atomic O adlayer on Si-terminated tetragonal WSi2(112), 1.24 nm² cell by rev-vdW-DF2 (remark: not checked against measurements; lies above a mixture of thinner and denser layers in rev-vdW-DF2) -> average formation energy per adsorbate with respect to O2 gas, 2.4 adsorbates/nm² -3.49 eV, average formation energy per adsorbate with respect to O2 gas, 4.8 adsorbates/nm² -3.57 eV
Si adatom overlayer on Ni(111), 0.85 nm² cell by optB88-vdW//rev-vdW-DF2 (remark: not checked against measurements; at best metastable in rev-vdW-DF2) -> mean energy of formation per adsorbate from SiH4(g) and H2(g) at 15.3 per nm² -0.66 eV, mean energy of formation per adsorbate from SiH4(g) and H2(g) at 16.5 per nm² -0.53 eV